First-principles data

According to a collision-limit estimate on PBE0-D3(BJ), the gas-phase reaction [Sc(OH)3]2 → 2 Sc(OH)3 (remark: not checked against measurements) has an upper limit of log10 k∞ (k∞ in s⁻¹) at 200 °C of -9.8, an upper limit of log10 k∞ (k∞ in s⁻¹) at 300 °C of -4.8 and an upper limit of log10 k∞ (k∞ in s⁻¹) at 400 °C of -1.3. At the a collision-limit estimate on PBE0-D3(BJ) level, the gas-phase reaction [Ti(OH)4]2 → 2 Ti(OH)4 (remark: not checked against measurements) shows an upper limit of log10 k∞ (k∞ in s⁻¹) at 200 °C of 11.0 and an upper limit of log10 k∞ (k∞ in s⁻¹) at 300 °C of 12.5.